Simulation summary

CCSD(T)//ωB97X-D3(BJ) run on gas-phase dissociative ionization e⁻ + TeH(NEt2) → TeH + NEt2⁺ (rearranged) + 2 e⁻ (remark: not checked against measurements) finished: thermochemical onset at 0 K = 6.79 eV
DFT-HSE06 run on a-Al2O3-coated a-In3GaZn2O8, added S atom (bonded to 3 O at 1.48 to 1.61 Å; 1.1 Å into the amorphous In3GaZn2O8 from the interface) at an O vacancy with added S (charge +6; 1.1 Å into the amorphous In3GaZn2O8 from the interface) in a stack (remark: one small model of the interface; includes a wider rearrangement of the stack; an unsure alignment; atoms move off their sites; the passivant doesn't stay bonded at the defect) finished: net charge on S from ground-state IAO population analysis = 1.72 e
DFT-r2SCAN run on NbAl3 (niobium trialuminide) [I4/mmm], D0₂₂, uniaxial tension along [111], other stresses relaxed (remark: not checked against measurements; approximate; only a few wavevectors were tested) finished: ideal strength (true stress, limited by phonon instability) = 22.7 GPa, critical engineering tensile strain εc for the first lattice instability = 14.3 %
ωB97M-V//r2SCAN+rVV10 run on amorphous AlOF model, ligand transfer F* + Al(C2H5)3 → C2H5* + AlF(C2H5)2, which hands C2H5 to a top Al atom (originally bonded to 4 F and 2 O), surface unit cell of 1.39 nm² (remark: not checked against measurements; one site of one small amorphous model; the starting site has a lower form) finished: binding energy of the reactant on the surface before reaction (negative if bound) = -1.43 eV, reaction energy ΔE = E(separated products) − E(separated reactants) = 0.14 eV, final-state energy before desorption, relative to the separated reactants = -1.44 eV, ΔE_des of the gaseous product = 1.58 eV
DFT-r2SCAN run on amorphous In-Zn mixed oxide with a molar In-to-Zn ratio of 5:1, O atom (bonded to 3 In and 1 Zn; 2.65 Å from the defect) at an O vacancy holding two H (charge +2; as one H on metal and a hydroxyl; the missing O was bonded to 2 In and 1 Zn; nearest metals Zn at 1.9 Å, In at 2.3 Å, In at 2.5 Å, Zn at 2.7 Å and In at 3.4 Å) (remark: such values missed their lab check; a learned potential made the glass) finished: ¹⁷O C_Q = 2.22 MHz, asymmetry ηQ of the quadrupole coupling tensor = 0.26
DFT (LDA) run on HfSSe-on-HfS2 bilayer, AbC BcA stacked, with the HfSSe layer ordered Se-Hf-S upward, stacking sequence read from the bottom up, capital letters denote anions, lattice-matched by strain (remark: not checked against measurements) finished: total energy relative to the AbC AbC-stacked bilayer = 38.65 meV per unit cell, vertical distance between the nearest atomic planes of adjacent layers = 3.032 Å, out-of-plane potential difference (top minus bottom, in vacuum) = 67.5 mV, rigid-layer shear mode frequency = 8.4 cm^-1, rigid-layer LBM frequency = 29.9 cm^-1
DFT (LDA) run on 6L MoS2 (AbA/CaC/AbA/BcB/AbA/BcB), registry given bottom first, anions in caps (remark: not checked against measurements) finished: interlayer gap d between layers 1 and 2 from the bottom, measured between facing atomic planes = 2.892 Å, interlayer gap d between layers 2 and 3 from the bottom, measured between facing atomic planes = 2.897 Å, interlayer gap d between layers 3 and 4 from the bottom, measured between facing atomic planes = 2.896 Å, interlayer gap d between layers 4 and 5 from the bottom, measured between facing atomic planes = 2.897 Å, interlayer gap d between layers 5 and 6 from the bottom, measured between facing atomic planes = 2.892 Å
DD-r2SCAN run on Si (silicon), F–As complex (F_i–As_Si), spin-polarized, total moment 0 μB at charge state +2 and 1 μB at charge state +1 (remark: one charge is never the lowest (negative U); the pair isn't bound at some charges) finished: (+/2+) charge transition level above the VBM = 0.64 eV, (+/2+) charge transition level below the CBM = 0.51 eV
ωB97M-V/C-PCM//B3LYP-D4 run on aqueous cleavage of the B-N bond of B(OH)2-NHBH2 (a cluster model of boron nitride) by water, in neat water with 3 additional explicit waters, associative route (remark: this method missed its lab check; the change with temperature is unreliable; a lower path may exist) finished: log10 k (Eyring, per bond, k in s⁻¹, 80 °C, pure water) = -5.5, log10 k (Eyring, per bond, k in s⁻¹, 160 °C, pure water) = -3.6
DFT-r2SCAN run on Ga2O3 with an amorphous structure, Ga atom (bonded to 4 O; 2.84 Å from the defect) at interstitial H (charge -1; as a hydroxyl; nearest metals Ga at 2.4 Å, Ga at 2.6 Å, Ga at 2.8 Å, Ga at 2.8 Å and Ga at 2.9 Å) (remark: not checked against measurements; a learned potential made the glass; metals trap two of the electrons; without the cell's charged background, about 0.2 eV higher per unit of positive charge; with the core hole its sign may differ) finished: initial-state chemical shift of the Ga 1s binding energy from its mean in the defect-free film = 0.50 eV, Ga 1s binding energy shift in the initial-state approximation, relative to the same atom without the defect = 0.27 eV
optB88-vdW//rev-vdW-DF2 run on adsorbed I atom on the Si-terminated NbSi2(10-12) surface precovered with 16.3 F atoms/nm², 1.53 nm² surface supercell (remark: the same calculation in rev-vdW-DF2 missed its lab check on clean surfaces; the surface itself rearranges; the layer rearranges into a higher form than its reference, and a lower one may exist; the layer has a lower arrangement that the search missed; may include a further rebuilding of the surface) finished: adsorption energy (negative values indicate binding) = -1.64 eV, E_ads − E_ads(clean surface), positive if weaker = 1.13 eV
r2SCAN+rVV10//rev-vdW-DF2 run on the reaction MoH2Cp2* + H* → MoH2(Cp)* + CpH* on Mo(110) (remark: the same calculation in rev-vdW-DF2 missed its lab check; an adsorbate's ring lies on the surface, and has nearly left its metal; the saddle is only one stage's, and another may be higher; the barrier may be far too high, as the path may not begin at the reactant's lowest pose; DFT didn't follow the whole path) finished: Ea relative to separately adsorbed reactants = 1.16 eV
transition-state theory on PBEsol run on lone Bi adatom at a square-microfaceted A step on Pt(111) (remark: the same calculation in r2SCAN+rVV10 missed its lab check on barriers; the prefactor is assumed, and may be tenfold off) finished: step-edge exchange rate per path for adatom descent at 25 °C = 9.7 s⁻¹, step-edge exchange rate per path for adatom descent at 100 °C = 1800 s⁻¹, step-edge exchange rate per path for adatom descent at 250 °C = 650000 s⁻¹, step-edge exchange rate per path for adatom descent at 400 °C = 1.7e+07 s⁻¹
DFT-r2SCAN run on amorphous oxide with a metal composition of In:Ga:Zn = 1:3:6, Zn atom (bonded to 4 O; 2.96 Å from the defect) at an O vacancy (charge +2; the missing O was bonded to 4 Zn; nearest metals Zn at 2.4 Å, Zn at 2.8 Å, Zn at 3.0 Å, Zn at 3.1 Å and Ga at 3.6 Å) (remark: not checked against measurements; a learned potential made the glass; includes a lasting rearrangement of the glass; without the cell's charged background, about 0.2 eV higher per unit of positive charge; with the core hole its sign may differ) finished: initial-state chemical shift of the Zn 1s binding energy from its mean in the defect-free film = 0.66 eV, Zn 1s binding energy shift in the initial-state approximation, relative to the same atom without the defect = 0.35 eV
DFT-r2SCAN run on polar orthorhombic (Pca21) HfO2 with Mg on 3.12% of the cation sites and compensating vacancies on 1.56% of the O sites, (001) film at +2% biaxial strain, one quasi-random Hf31MgO63 cell, uniform polarization reversal with oxygen crossing the cation planes, through Pbcm (remark: not checked against measurements) finished: barrier height for polarization switching = 182.3 meV per formula unit, end-point energy difference of the switching path (final minus initial) at fixed dopant arrangement = 0.0 meV per formula unit, Ps = ΔP/2 along the c axis = 71.8 μC/cm²
optB88-vdW//rev-vdW-DF2 run on SiHI2 adsorbed on Ni/Si-terminated NiSi(111) precovered with 1.3 iPr-amd per nm², 1.54 nm² cell, iPr-amd: N,N'-diisopropylacetamidinate (remark: the same calculation in rev-vdW-DF2 missed its lab check on clean surfaces) finished: formation energy (gas-phase references: HI, SiH4, H2) = -2.67 eV
rev-vdW-DF2//r2SCAN+rVV10 run on O/H-Ge(110) (one H atop every surface Ge, 26.5 O per nm²), removal of one surface atom as Ge(g), surface unit cell of 1.36 nm² (remark: not checked against measurements; a rebuilt layer, which a real surface needn't reach; an upper bound) finished: energy of removal at the most favourable site found, using surface ligands where any are needed = 4.60 eV
DFT-r2SCAN run on Ir [Fm-3m], cleavage through a sheet of Mo on Ir sites in the (111) plane, 3.91 Mo per nm² or 1 per 4 primitive cells of the plane, neutral cell, cut between atomic planes 2.22 Å apart finished: rigid separation energy in the large-separation limit = 5.420 J m-2
DFT-r2SCAN run on Ru [P63/mmc], in shear on (11-20) along [0001], other stresses relaxed (remark: past the first instability in r2SCAN) finished: energy increase ΔE relative to the unsheared crystal at 14% shear strain = 141.9 meV/atom, energy increase ΔE relative to the unsheared crystal at 17.5% shear strain = 202.9 meV/atom, energy increase ΔE relative to the unsheared crystal at 19.2% shear strain = 233.0 meV/atom, energy increase ΔE relative to the unsheared crystal at 21% shear strain = 261.2 meV/atom
DFT-r2SCAN run on interstitial F in amorphous In-Ga-Zn-O with an In:Ga:Zn atomic ratio of 1:1:2 (remark: a learned potential made the glass; not checked against measurements; a lower hop is often missed; one hop doesn't show how mobile it is) finished: std. dev. over sites of the minimum single-hop F migration energy, charge state -1 = 0.31 eV
DFT-r2SCAN run on manganese at the coincidence-lattice interface of rhodium (111) with the oxygen-terminated (0001) face of α-quartz SiO2, area per solute 0.81 nm², supercell with 13:4 surface cells, rotation angle 13.9°, in-plane strains in SiO2 of -1.5% and -1.5% (remark: not checked against measurements; an idealized interface, with no sites tried inside the SiO2) finished: impurity segregation energy from substitutional solution in bulk rhodium, energetically most favourable site (negative if bound) = -1.67 eV
rev-vdW-DF2//r2SCAN+rVV10 run on BuSH adsorbed on bare monoclinic ZrO2(-111), coverage 0.75 per nm², reacted: split into C4H9S (on Zr) and H (on O), 1 S-H bond opened (remark: not checked against measurements; other products may be lower) finished: reactive adsorption energy E_ads vs. gas-phase adsorbate (more negative = stronger binding) = -1.48 eV
r2SCAN ΔSCF on r2SCAN+rVV10 geometries run on bare (101) surface of anatase TiO2, surface Ti atom (bonded to 5 O and H, and to C of the adsorbate; 0.7 Å below the adsorbate-free surface's top heavy atom) beside intact adsorbed AlEt3, surface concentration Γ = 0.86 nm⁻² (remark: its lab check passed, but had no case like this; at best metastable, as a reacted form is lower; less sure for a transition metal in a compound) finished: initial-state part of BE(Ti 2p3/2) − BE(substrate Ti 2p3/2) = -0.03 eV
DD-r2SCAN + one-dimensional multiphonon theory with HSE06 coupling run on A-lanthanum oxide, C replacing O (C_O), N↑ − N↓ equivalent to 1 μB at q = +5 and 0 μB at q = +4, higher-lying local minimum at q = +5 (remark: it has rearranged away from the named sites; one charge is never the lowest (negative U); an unsure charge correction; the host also self-traps holes; other routes probably dominate; the repulsion is overstated; such values missed their lab check badly, and real capture can be far faster) finished: direct nonradiative multiphonon hole capture cross section at T = 300 K, initial charge state +4 = 3.7e-22 cm²